We ran LAK on r²SCAN geometries on an O atom (bonded to 1 In, 1 Ga and 1 Zn; 3.39 Å from the defect) at an O vacancy (charge 0; the missing O was bonded to 2 In and 2 Zn; nearest metals In at 1.7 Å, Zn at 1.9 Å, In at 2.1 Å, Zn at 2.1 Å and Ga at 3.4 Å) in low-density amorphous InGaZnO4 (5.24 g/cm³) (remark: such values missed their lab check; a learned potential made the glass; the sign means little, as η is near 1) and found that its ¹⁷O QCC (C_Q) is -3.05 MHz.
When an O atom (bonded to 3 In and 1 Ga; 3.05 Å from the defect) at interstitial H (charge +1; as a hydroxyl; nearest metals Zn at 2.4 Å, In at 2.7 Å, Ga at 2.8 Å, In at 2.8 Å and Zn at 3.0 Å) in amorphous In-Ga-Zn oxide (In:Ga:Zn = 5:1:3) is calculated with HSE06 on r²SCAN geometries (remark: such values missed their lab check; a learned potential made the glass), the ¹⁷O QCC (C_Q) is 2.33 MHz.